DFT results

crystal	symmetry	system	method	calculated smallest direct gap [eV]	experiment
ordered MoS0.25Te1.75	#6	sheared by +1.2% between the [100] and [001] axes	PBE0@PBE	1.831	-
HfO2	#137	+2.4% axial strain along [001] at fixed cross-section	DFT-PBEsol	4.729	unstrained HfO2 (phase not stated): smallest direct gap = 5.9 eV
InAl2GaO6	R3	-	GW (G0W0@PBEsol)	5.404	-
CdGeO2	#62	-	HSE06@PBE	2.891	-
Y2Sc2AlN5	#139	-	DFT-PBE	0.257	-
In2GaAlSe6	#8	-	DFT-PBE	0.853	-
SnSi2Ge3	#119	(001) in-plane biaxial strain of +1.5%	PBE0	1.230	-
wurtzite Si0.5Ge0.5	#186	-	PBE0	1.809	-